First-principles data

a 3-layer stack of GaS in AbbA BccB AbbA stacking, sites lettered from the bottom, anions in capitals by rev-vdW-DF2 (remark: not checked against measurements) → average electrostatic potential at the atoms of layer 2 relative to those of layer 1 (layers numbered from the bottom) -9.6 mV, average electrostatic potential at the atoms of layer 3 relative to those of layer 2 (layers numbered from the bottom) 9.6 mV
atomic fluorine adsorbed as a layer on Hf/N-terminated HfN(100), 1.03 nm² of surface per periodic cell by harmonic free energies on optB88-vdW//rev-vdW-DF2 (remark: not checked against measurements; rough, and ignores reactions; a lower bound, as no denser layer was counted) → coverage in equilibrium with 10 Pa of F<sub>2</sub> at 200 °C 19.5 per nm², coverage in equilibrium with 10 Pa of F<sub>2</sub> at 300 °C 19.5 per nm², coverage in equilibrium with 10 Pa of F<sub>2</sub> at 400 °C 19.5 per nm²
a-InGaZnO (In:Ga:Zn = 4:2:3), O atom (bonded to 2 In, 1 Ga and 1 Zn; 3.61 Å from the defect) at an O vacancy holding one H (charge +1; as H on metal; the missing O was bonded to 1 In, 1 Ga and 2 Zn; nearest metals Zn at 1.8 Å, Zn at 2.1 Å, In at 2.5 Å, Ga at 2.9 Å and Zn at 3.4 Å) by r2SCAN (remark: not checked against measurements; a learned potential made the glass; without the cell's charged background, about 0.2 eV higher per unit of positive charge; with the core hole its sign may differ) → initial-state oxygen 1s core-electron binding energy minus its mean value in the film without defects 0.48 eV, initial-state O 1s core-level binding energy shift relative to the same atom in the defect-free structure -0.09 eV
bond scission of adsorbed CH<sub>3</sub>NHCHCH<sub>2</sub> that gives CH<sub>3</sub>NHCCH<sub>2</sub>* and H* on nickel (111) by harmonic transition-state theory on rev-vdW-DF2 (remark: this method missed its lab check on barriers) → log₁₀ of the forward rate constant k<sub>f</sub> (s⁻¹) at 200 °C 8.0, log₁₀ of the forward rate constant k<sub>f</sub> (s⁻¹) at 300 °C 8.9, log₁₀ of the forward rate constant k<sub>f</sub> (s⁻¹) at 400 °C 9.5, log10 of the backward rate constant in site⁻¹ s⁻¹ at 300 °C and unit coverages 8.1, log10 of the reactive sticking probability at 300 °C 0.0